Computed values

formula & space group & functional & energy of mixing from Zr3GaO and Hf3GaO in the Cmcm structure [meV/atom] \\
\hline
orthorhombic HfZr$_{5}$Ga$_{2}$O$_{2}$ & Amm2 & SevenNet-l3i5 (machine-learned potential) & -8.287 \\